Simulation summary

According to ωB97M-V without VV10//ωB97X-D3(BJ), gaseous CBr3 (name: tribromomethyl radical) (remark: not checked against measurements) has an α_iso (static, electronic) of 11.7 Å3. At the ωB97M-V without VV10//ωB97X-D3(BJ) level, gaseous Fe(CO)3(PH3) (name: tricarbonyl(phosphine)iron) (remark: not checked against measurements; a ground state's spin is unsure) shows an α_iso (static, electronic) of 16.4 Å3. According to ωB97M-V without VV10//ωB97X-D3(BJ), gaseous SnCl3(StBu) (name: (tert-butanethiolato)trichlorotin) (remark: not checked against measurements) has an α_iso (static, electronic) of 22.5 Å3. At the ωB97M-V without VV10//ωB97X-D3(BJ) level, gaseous GaF2(OH) (name: difluoro(hydroxo)gallium) (remark: not checked against measurements) shows an α_iso (static, electronic) of 4.37 Å3.